r²SCAN (Freysoldt) run on Ge impurity in Al₃₆Ga₁₂N₄₈ finished: (+/−) depth = 0.0634 eV, correlation energy U = -0.0264 eV, optical ionisation energy = 1.68 eV